Computed values

Task: estimate the vdW-DF3-opt1 result for substitutional Mo on the Hf site (MoHf) in Hf2PSe2 (R-3m) (on 1 of 14 sublattice sites) (remark: doubtful: it includes the strain energy of another functional's geometry).
Answer: ΔE_sub 2.4 eV

Task: estimate the PBEsol result for substitutional Si on the As site (SiAs) in AsSc4Se3 (I4/mmm) (on 1 of 4 sublattice sites).
Answer: ΔE_sub 1.1 eV

Task: estimate the PBEsol result for substitutional Cr on the Lu site (CrLu) in fergusonite lutetium tantalate (C2/c) (on 1 of 4 sublattice sites).
Answer: ΔE_sub 6.0 eV

Task: estimate the LDA result for Fe substituting for Rh (site 2 of 2) in SrRh2P2 (P3221) (1 in 12) (remark: doubtful: it includes the strain energy of another functional's geometry).
Answer: ΔE_sub 0.5 eV

Task: estimate the BEEF-vdW result for substitutional Pd on the Pt site (PdPt) in Sr6PtNi intermetallic (P-31c) (on 1 of 4 sublattice sites).
Answer: ΔE_sub 0.7 eV

Q: What does HSE06 give for substitutional Mo on the Nb site (MoNb) in bismuth niobate (C2/c) (on 1 of 4 sublattice sites) (remark: doubtful: it includes the strain energy of another functional's geometry)?
A: The ΔE_sub is 3.2 eV.

Task: estimate the r2SCAN result for substitutional Cd on the Ca site (CdCa) in C15 CaRh2 (on 1 of 8 sublattice sites) (remark: doubtful).
Answer: ΔE_sub 1.2 eV

Q: What does PBEsol give for Pd substituting for Ni in Zr2NiGe2 (C2/m) (1 in 6)?
A: The ΔE_sub is 0.1 eV.

Task: estimate the LDA result for substitutional Si on the Ge site (SiGe) (4-fold site) in calcium copper zinc germanide (Ca2CuZn4Ge3) (C222) (on 1 of 9 sublattice sites) (remark: doubtful: it includes the strain energy of another functional's geometry).
Answer: ΔE_sub 0.1 eV

Q: What does mBEEF give for substitutional Au on the Sn site (AuSn) in 4H-tin(IV) sulfide (on 1 of 18 sublattice sites) (remark: doubtful: it includes the strain energy of another functional's geometry)?
A: The ΔE_sub is 2.2 eV.

Q: What does PET-MAD-S 1.6 (machine-learned potential) give for substitutional Sn on the Zr site (SnZr) (next to 3 C and 3 N) in C3Hf5N4Zr2 (Cm) (on 1 of 6 sublattice sites)?
A: The ΔE_sub is 5.5 eV.

Q: What does LDA give for substitutional vanadium on the Mn site in G-phase Al12Mn (on 1 of 4 sublattice sites) (remark: doubtful: it includes the strain energy of another functional's geometry)?
A: The ΔE_sub is 0.3 eV.